First-principles data

[r2SCANh] hexagonal Al2SiCN2 (P6_3mc, hexagonal): calculated electronic band gap = 4.58 eV
[r2SCAN meta-GGA] monoclinic KFeTe2 (C2/m, monoclinic): volume = 35.2 Å³/atom
[r2SCAN+rVV10] trigonal Ca2ThI6 (P3m1, trigonal): ρ_calc = 5.12 g/cc, E_hull (compound itself excluded from the hull) = 34 meV per atom, cohesive energy of the solid = 3.79 eV per atom
[r2SCAN+D4] orthorhombic AuOBr (Cmme, orthorhombic): volume = 24.7 Å³/atom